| Formula | System | Functional | Remark | Result |
|---|---|---|---|---|
| low-density a-InGaZnO4 model with ρ = 4.75 g·cm⁻³ | metal with a share of the trapped electrons at interstitial H (charge -1; with two electrons trapped on metals) | LAK ΔSCF on r²SCAN geometries | not checked against measurements; a learned potential made the glass; without the cell's charged background, about 0.2 eV higher per unit of positive charge; some sites may ionize in a larger cell; some sites include a lasting rearrangement of the glass; most sites are probably less stable than at charge +1 | In 3d BE shift vs. the defect-free film's In mean (average of 33 In sites) -0.54 eV; lowest In 3d binding energy shift among 33 In sites with respect to the In average in the defect-free film -1.47 eV; highest In 3d core-level shift among 33 In sites, relative to the mean In 3d binding energy of the defect-free film 0.08 eV; average In 3d binding energy shift of the 18 In atoms coordinated by 3 O, with respect to the In average in the defect-free film -0.52 eV |
| amorphous oxide of In and Zn in the atomic ratio 5:1 | In atom (with a share of the trapped electrons; neighbours O at 2.19, 2.24, 2.28 and 2.38 Å; nearest metal In at 2.81 Å; 2.91 Å from the defect) at interstitial H (charge -1; as a hydroxyl; nearest metals Zn at 2.4 Å, In at 2.6 Å, In at 2.9 Å, In at 3.0 Å and In at 3.0 Å) | HSE06 ΔSCF on r²SCAN geometries | not checked against measurements; a learned potential made the glass; the structure isn't a minimum in HSE06; it may ionize in a larger cell; metals trap two of the electrons, and in HSE06 such forms are almost never as stable as charge +1; includes a lasting rearrangement of the glass; without the cell's charged background, about 0.2 eV higher per unit of positive charge | In 3d core-level binding energy shift relative to the In average in the defect-free film -0.02 eV |